First-principles data

When trigonal ordered Sc0.5In0.5N (space group #164) is calculated with DFT-PBEsol, the ρ is 6.600 g/cm^3, the mean nearest-neighbour (NN) spacing is 2.268 Å, the a is 3.227 Å, the c is 15.72 Å and the mean distance d_avg of the 6 nearest atoms from the In site is 2.305 Å.

We ran DFT-PBE on K2SnI6 (space group P4/mnc) and found that its electron effective mass is 0.35 m_e.

When tetragonal Ni4Ta4Si7 (space group #139) is calculated with DFT-PBE, the total magnetic moment per atom is 0.00 μB/atom.

When orthorhombic AgCo3 (space group #47) is calculated with DFT-PBE (remark: doubtful: it includes the strain energy of another functional's geometry), the ΔHf is 0.30 eV atom⁻¹.